| compound | case | theory | remark | energy of the transition state less that on the clean surface, both relative to the gas [eV] |
|---|---|---|---|---|
| reaction Ru(cymene)(chd)* + O* → Ru(cyclo[C(CH(CH3)2)CHCHC(CH2)CHCH])(chd)* + OH* on Ru(0001) precovered with 5.0 O per nm² | 1.59 nm² cell, chd: 1,3-cyclohexadiene, cymene: p-cymene | r²SCAN+rVV10//rev-vdW-DF2 | the same calculation in rev-vdW-DF2 missed its lab check on clean surfaces' barriers; the clean surface's cell may differ in width | 0.94 |
| the reaction Rh(EtCp)(cod)* → Rh(EtCp)* + cod* on Rh(111) precovered with 1.3 (EtCp) per nm² | 1.57 nm² cell, cod: 1,5-cyclooctadiene | r²SCAN+rVV10//rev-vdW-DF2 | the same calculation in rev-vdW-DF2 missed its lab check on clean surfaces' barriers; DFT didn't follow the whole path; the slab's lower magnetic state isn't used; the clean surface's value is doubtful | 0.36 |